cubic copper (space group Fm-3m, cubic), atomic F_ads on the (111) face, stepped (557) surface, no reconstruction, close-packed A steps separated by 12.4 Å terraces, F adsorbed every 7.6 Å along the step in a threefold fcc site formed by 1 edge and 2 terrace Cu atoms | DFT (PBEsol) (remark: not checked against measurements; on a coarse k-mesh; may be a saddle) | energy relative to the most stable step site 0.34 eV
Ru (space group P63/mmc), adsorbed atomic O on the (0001) surface, unreconstructed, with the B step (close-packed, with a triangular microfacet), on the vicinal (01-19) surface with terraces 10.5 Å wide on average, between A and B steps in turn, one O per 8.1 Å of step, with O at the step, bonded to 2 Ru of the step's edge and 1 Ru of the step's foot | DFT (PBEsol) (remark: not checked against measurements; on a coarse k-mesh; may be a saddle) | energy relative to the most stable step site 0.64 eV